DFT results

AbbA BccB → AbbA CaaC sliding of GaSe-type Ga₂SSe (S-Ga-Ga-Se from the bottom) on GaSe-type Ga₂SSe (Se-Ga-Ga-S from the bottom), stacking notation starts at the bottom, capitals mark anions; rev-vdW-DF2 (remark: not checked against measurements); lattice constant (fixed at the lone layer's): 3.693 Å; change in the electrostatic potential step (vacuum above minus below): 17.4 mV; switchable 2D polarization (half the magnitude of the change in the vertical dipole per area): 0.077 pC/m; 2D elastic constant C11 of one layer: 78.3 N/m; 2D elastic constant C12 of one layer: 17.7 N/m
bilayer of H-MoSTe (S-Mo-Te from the bottom) on H-MoSTe (Te-Mo-S from the bottom) sliding from AbA BaB to AbA CbC stacking, stacking notation starts at the bottom, capitals mark anions; r2SCAN+rVV10 (remark: not checked against measurements); lattice constant (fixed at the lone layer's): 3.350 Å; magnitude of the electrostatic potential step across a lone H-MoSTe layer on this lattice: 1.521 V; interlayer binding energy (in AbA CbC stacking): 21.89 meV/Å²; sliding barrier (out of AbA CbC stacking): 17.97 meV per unit cell; sliding barrier per area (out of AbA CbC stacking): 1.849 meV/Å²; sliding barrier (out of AbA BaB stacking): 13.39 meV per unit cell
bilayer of WSiGeN4 (N-Si-N-W-N-Ge-N from the bottom) on WSiGeN4 (N-Ge-N-W-N-Si-N from the bottom) sliding from AbBcBbA BcCaCcB to AbBcBbA CaAbAaC stacking, stacking notation starts at the bottom, capitals mark anions; rev-vdW-DF2 (remark: not checked against measurements); lattice constant (fixed at the lone layer's): 2.959 Å; change in the electrostatic potential step (vacuum above minus below): -337.4 mV; switchable 2D polarization (half the magnitude of the change in the vertical dipole per area): 1.494 pC/m; peak interlayer shear stress: 516 MPa; 2D elastic constant C11 of one layer: 506.7 N/m; 2D elastic constant C12 of one layer: 146.4 N/m
Al₂O₃ monolayer in the α-In₂Se₃ structural family, polar start, lower cation fourfold and upper cation sixfold coordinated, relaxed; r2SCAN+rVV10 (remark: another form is lower than the polar one); lattice constant: 2.916 Å
a bilayer of WSSe (S-W-Se from the bottom) on WSSe (Se-W-S from the bottom) sliding from AbA BcB to AbA CaC stacking, under a vertical pressure of 4 GPa, sites lettered from the bottom, anions in capitals; optB86b-vdW (remark: not checked against measurements); lattice constant (fixed at the lone layer's): 3.232 Å; change in the electrostatic potential step (vacuum above minus below): 248.3 mV; switchable 2D polarization (half the magnitude of the change in the vertical dipole per area): 1.099 pC/m; 2D elastic constant C11 of one layer: 138.3 N/m; 2D elastic constant C12 of one layer: 26.7 N/m
SnS₂-supported SnSSe layer (Se-Sn-S bottom to top) under the AbC AcB → AbC BaC sliding transition, stacking written from the bottom layer up, anion sites capitalized, lattice mismatch fully accommodated by strain; LDA (remark: not checked against measurements); lattice constant: 3.656 Å; change in the electrostatic potential step (vacuum above minus below): -56.8 mV; switchable 2D polarization (half the magnitude of the change in the vertical dipole per area): 0.252 pC/m; sliding barrier (out of AbC AcB stacking): 25.67 meV per unit cell; sliding barrier per area (out of AbC AcB stacking): 2.217 meV/Å²; sliding barrier (out of AbC BaC stacking): 21.16 meV per unit cell
parallel bilayer of Bi2SeTe2 sliding from AbCaB CaBcA to AbCaB AbCaB stacking, stacking notation starts at the bottom, capitals mark anions; rev-vdW-DF2 (remark: not checked against measurements); lattice constant (fixed at the lone layer's): 4.295 Å
an α-In2Se3-type monolayer of In2S2Se (S-In-S-In-Se from the bottom), relaxed from a polar start, fourfold metal below and sixfold above; LDA (remark: not checked against measurements; another form is lower than the polar one); lattice constant: 3.883 Å; thickness between its outer atomic planes: 6.41 Å; height of the middle anion above the metals' mean: 0.406 Å; out-of-plane 2D polarization (positive upward): -11.54 pC/m; electrostatic potential step (vacuum above minus below): -1.303 V
sliding parallel WSi₂N₄ bilayer, from AbBcBbA BcCaCcB to AbBcBbA CaAbAaC stacking, anion sites in capitals, lowest plane first, at a biaxial strain of +2%; optB86b-vdW (remark: not checked against measurements); lattice constant (fixed at the lone layer's with this strain): 2.967 Å; change in the electrostatic potential step (vacuum above minus below): -358.8 mV; switchable 2D polarization (half the magnitude of the change in the vertical dipole per area): 1.588 pC/m; peak interlayer shear stress: 537 MPa; 2D elastic constant C11 of one layer: 492.5 N/m; 2D elastic constant C12 of one layer: 121.6 N/m
a 6-layer stack of WS2 in AbA BcB CaC AbA BcB AbA stacking, sites lettered from the bottom, anions in capitals; rev-vdW-DF2 (remark: not checked against measurements); lattice constant (fixed at the lone layer's): 3.170 Å; electrostatic potential step (vacuum above minus below): -183.2 mV; out-of-plane 2D polarization (positive upward): -1.622 pC/m
3-layer stack of α-In2Se3-type In2S3 (fourfold side down) in AbBcA BaAcB AbBcA stacking, stacking notation starts at the bottom, capitals mark anions; optB86b-vdW (remark: not checked against measurements); lattice constant (fixed at the lone layer's): 3.882 Å
bilayer of GaSe-type Ga2SeTe (Te-Ga-Ga-Se from the bottom) on ZrSe2 sliding from AbC AbbA to AbC BccB stacking, stacking written from the bottom layer up, anion sites capitalized, lattice mismatch fully accommodated by strain; optB86b-vdW (remark: not checked against measurements); lattice constant: 3.848 Å
a bilayer of ZrSSe (Se-Zr-S from the bottom) on SnS2 sliding from AbC AbC to AbC BcA stacking, sites lettered from the bottom, anions in capitals, strained to a common lattice; LDA (remark: not checked against measurements); lattice constant: 3.638 Å; change in the electrostatic potential step (vacuum above minus below): 56.3 mV; switchable 2D polarization (half the magnitude of the change in the vertical dipole per area): 0.249 pC/m; sliding barrier (out of AbC AbC stacking): 36.46 meV per unit cell; sliding barrier per area (out of AbC AbC stacking): 3.182 meV/Å²; sliding barrier (out of AbC BcA stacking): 7.13 meV per unit cell